* monoclinic Bi3 S6 Sb1 in Pm: r2SCAN modulus of rigidity (G) 11 GPa, Young's modulus 29 GPa
* Hf2Ti2C3 in C2/m: r2SCAN modulus of rigidity (G) 140 GPa, Young's modulus 339 GPa
* cubic Be1 Co8 Ga3 Ta3 W1 in Pm-3m: r2SCAN current spin polarisation (positive for majority spin) 100 %, smallest principal value of the plasma frequency tensor 3.03 eV, largest principal value of the plasma frequency tensor 3.03 eV, ρλ product 26.5 10⁻¹⁶ Ω m², resistivity–mean free path product along the most favorable axis 26.5 10⁻¹⁶ Ω m², ρ × λ (worst-case axis) 26.5 10⁻¹⁶ Ω m²
* orthorhombic B3 Hf1 Sn1 Ta1 in Cmcm: r2SCAN atomic volume 13.0 Å3/atom
* (110)-oriented orthorhombic Ir3 Li1 O6 surface in Pnnm: r2SCAN (remark: perhaps lowered by a distortion) surface energy 1.44 J m⁻²
* Pd3S8 in R-3, temperature: 800, phases: crystal: r²SCAN+rVV10 DFT-MD volume of the crystalline solid at 800 K 18.61 Å3/atom
* monoclinic Br4 Ge1 I2 Zn1 in C2/c: r2SCAN heat of formation -0.69 eV atom⁻¹
* monoclinic Al1 Ca2 Li1 Mg2 N4 in C2/m: r2SCAN ε_∞ (r2SCAN) 5.05